Simulation summary

compound & system & functional & remark & mean adsorption energy per F atom, F taken from gaseous HF minus ½ H$_2$, negative if exothermic [eV] \\
\hline
F-atom adlayer on CoSi$_2$(110) (Co/Si-terminated) & θ_F = 9.9 atoms/nm² & RPBE on rescaled rev-vdW-DF2 geometries & the same calculation in rev-vdW-DF2 missed its lab check on pure metals; the layer reconstructs the surface, and other reconstructions may be lower; metastable, as a structure with a displaced host atom lies lower & -0.83 \\
a layer of atomic F on the Sc-terminated ScSi(010) surface & axes c < a < b, 5.2 F atoms/nm² & BEEF-vdW on rescaled rev-vdW-DF2 geometries & the same calculation in rev-vdW-DF2 missed its lab check on pure metals & -2.17 \\